Simulation summary

| formula | space group | method | remark | highest-frequency Γ mode without LO–TO splitting [cm-1] |
|---|---|---|---|---|
| Mg2(BO3)(OH) | P21 | r2SCAN+rVV10 | without LO-TO splitting | 3581 |
| TiVO4 | Cmmm | r2SCAN+U | without LO-TO splitting | 815 |